r2SCAN gives SrCdSnH2 (space group P3m1) a lowest q = 0 optical phonon frequency ν_opt (minus sign if imaginary) of 79.20 cm⁻¹.
PBE+D3(BJ) predicts that InGaSeTe (space group R3m) has a lowest q = 0 optical phonon frequency ν_opt (minus sign if imaginary) of 42.36 cm⁻¹.
MACE-MPA-0 (machine-learned potential) predicts that CaFeCoAs2 (space group I-4m2) (remark: doubtful: it relaxed to a cell whose proportions differ from the given one's by over 8%) has a lowest q = 0 optical phonon frequency ν_opt (minus sign if imaginary) of 116.0 cm⁻¹.
PBE gives CaMgC4 (space group Cm) a lowest q = 0 optical phonon frequency ν_opt (minus sign if imaginary) of 107.9 cm⁻¹ and a one-third of the trace of the high-frequency dielectric tensor of 4.186.